monoclinic MgCu2P2O8 (C2, #5), neutral O monovacancy (site 2 of 4), 52-atom host supercell, chemical potentials taken from the elemental phases by MACE-MPA-0+D3(BJ) (machine-learned potential) => defect formation energy 3.49 eV
orthorhombic La2NiCuSi4 (Amm2, #38), neutral Cu-on-Si antisite defect (site 1 of 4), 32-atom host supercell, chemical potentials taken from the elemental phases by MACE-MPA-0 (machine-learned potential) => defect formation energy 0.85 eV
Al4PAsSb2 (Amm2), neutral Al-on-Sb antisite, 48-atom cell, from the pure elements by HSE06 hybrid DFT (remark: doubtful: it includes the strain energy of another functional's geometry) => defect formation energy 2.90 eV
tetragonal Sc2IrPd3Si4 (P-4m2, #115), neutral Si-on-Pd antisite defect (5-fold site), 40-atom host supercell, chemical potentials taken from the elemental phases by PET-OMat-S (machine-learned potential) => defect formation energy 1.61 eV
trigonal Si5C3 (P3m1, #156), neutral Si monovacancy (site 3 of 5), supercell of 32 atoms, under silicon-rich conditions by DFT-LDA (remark: doubtful: it includes the strain energy of another functional's geometry) => defect formation energy -1.75 eV
Hf4AuZn3 (Pmm2), neutral Au interstitial, 32-atom cell, from the pure elements by PET-OMAD-S (machine-learned potential) (remark: doubtful: a label or description may not fit the structure that was computed) => defect formation energy 0.83 eV
Rh3PtTe8 (C2/m), neutral Rh-on-Te antisite (site 1 of 3), 36-atom cell, from the pure elements by DFT (PBEsol) (remark: doubtful: the cell, or its vacuum, may be too small for this result) => defect formation energy 2.64 eV
trigonal KCdBiCl6 (P312, #149), neutral Cl monovacancy, 27-atom host supercell, chemical potentials taken from the elemental phases by HSE06 hybrid DFT => defect formation energy 2.76 eV
YTi2Rh2 (I4/mmm), neutral Ti vacancy, 25-atom cell, from the pure elements by GAM (remark: doubtful: it includes the strain energy of another functional's geometry) => defect formation energy 1.93 eV
CuGeF6 (P-1), neutral Cu-on-Ge antisite, 32-atom cell, from the pure elements by DFT (PBEsol) (remark: doubtful) => defect formation energy 5.80 eV
Ta2Nb5Pd (I4/mmm), neutral Nb-on-Pd antisite, 32-atom cell, from the pure elements by r2SCAN meta-GGA => defect formation energy 0.48 eV
hexagonal Hf3AlN2 (P63/mmc, #194), neutral Al-on-Hf antisite defect (6-fold site), 48-atom host supercell, chemical potentials taken from the elemental phases by r2SCAN meta-GGA => defect formation energy 2.52 eV
monoclinic In6NPAs4 (Pm, #6), neutral As monovacancy (site 2 of 4), 24-atom host supercell, chemical potentials taken from the elemental phases by SOGGA11 (remark: doubtful: it includes the strain energy of another functional's geometry) => defect formation energy 1.46 eV
tetragonal NbMo2Pt (P42/mmc, #131), neutral Mo monovacancy, 32-atom host supercell, chemical potentials taken from the elemental phases by HSE06 hybrid DFT (remark: doubtful: it includes the strain energy of another functional's geometry) => defect formation energy 2.46 eV
hexagonal Sc4C2SbTe (P-6m2, #187), neutral Te monovacancy, 32-atom host supercell, chemical potentials taken from the elemental phases by MACE-MPA-0 (machine-learned potential) => defect formation energy 1.84 eV
rhombohedral Mg2Rh3Ge2 (R-3m, #166), neutral Mg-on-Ge antisite defect, 28-atom host supercell, chemical potentials taken from the elemental phases by HSE06 hybrid DFT (remark: doubtful: it includes the strain energy of another functional's geometry) => defect formation energy 0.72 eV
tetragonal Sr2Pt3AuGe4 (P-4m2, #115), neutral Pt monovacancy (5-fold site), 30-atom host supercell, chemical potentials taken from the elemental phases by HSE06 hybrid DFT (remark: doubtful: it includes the strain energy of another functional's geometry) => defect formation energy 2.60 eV
SrNiSn2Ge (I4mm), neutral Ge vacancy, 25-atom cell, from the pure elements by PET-OMat-S (machine-learned potential) => defect formation energy 1.23 eV
NbWMo2Se8 (Imm2), neutral Se vacancy (site 3 of 4), 24-atom cell, from the pure elements by HSE06 hybrid DFT (remark: doubtful: it includes the strain energy of another functional's geometry) => defect formation energy 3.35 eV
hexagonal YH2Cl (P6/mmm, #191), neutral Cl monovacancy, 32-atom host supercell, chemical potentials taken from the elemental phases by SevenNet-l3i5 (machine-learned potential) => defect formation energy 3.51 eV
monoclinic ordered Ge0.5Si3Sn0.5C3 (Cm, #8), neutral Li in an interstitial position, 42-atom host supercell, chemical potentials taken from the elemental phases by DFT (PBEsol) => defect formation energy 1.13 eV
monoclinic lead metastannate (C2/c, #15), neutral O monovacancy (site 2 of 3), 40-atom host supercell, chemical potentials taken from the elemental phases by HSE06 hybrid DFT => defect formation energy 3.38 eV
In4Al2P5Sb (P1), neutral Sb interstitial, 48-atom cell, from the pure elements by AM05 (remark: doubtful: it includes the strain energy of another functional's geometry) => defect formation energy 3.45 eV
TaMo3 (P4/mmm), neutral Mo vacancy (next to 4 Mo and 4 Ta), 32-atom cell, Ta-rich by PET-MAD-S 1.6 (machine-learned potential) => defect formation energy 2.85 eV
hexagonal Ru5Pt (P-62m, #189), neutral Ru-on-Pt antisite defect, supercell of 36 atoms, under ruthenium-rich conditions by r2SCAN+SOC => defect formation energy -0.16 eV
monoclinic BaScAsO5 (C2/c, #15), neutral O monovacancy (site 2 of 3), 32-atom host supercell, chemical potentials taken from the elemental phases by HSE06 hybrid DFT => defect formation energy 2.98 eV
trigonal Pd2SbTe3 (P-3, #147), neutral interstitial Te, 36-atom host supercell, chemical potentials taken from the elemental phases by optB86b-vdW (remark: doubtful: it includes the strain energy of another functional's geometry) => defect formation energy 1.55 eV
orthorhombic Cd3Hg3SeTe5 (Pmm2, #25), neutral Cd monovacancy (site 1 of 3), 24-atom host supercell, chemical potentials taken from the elemental phases by DFT (PBEsol) => defect formation energy 2.44 eV
tetragonal TiWRu3Co3 (P4mm, #99), neutral Co monovacancy (next to 4 Co, 4 Ru and 4 W), 32-atom host supercell, chemical potentials taken from the elemental phases by DFT (PBEsol) => defect formation energy 2.49 eV
tetragonal TiFe2Co5 (I4/mmm, #139), neutral Fe-on-Ti antisite defect, 32-atom host supercell, chemical potentials taken from the elemental phases by r2SCAN meta-GGA (remark: doubtful) => defect formation energy 0.24 eV
hexagonal ordered Hf2Ga0.5Al0.5N (P-6m2, #187), neutral Ga-on-Al antisite defect, 32-atom host supercell, chemical potentials taken from the elemental phases by r2SCAN meta-GGA => defect formation energy -0.11 eV
monoclinic K2SnHfSe4 (P2/m, #10), neutral K monovacancy (site 2 of 2), 32-atom host supercell, chemical potentials taken from the elemental phases by SCAN (remark: doubtful: it includes the strain energy of another functional's geometry) => defect formation energy 1.88 eV